Calculated properties

formula	space group	theory	⟨d⟩ from the La site to its 6 NNs [angstrom]
monoclinic Hf2LaKO6	C2/m	PBE	2.440
monoclinic NbLaLi4N4	P2/m	PBEsol	2.485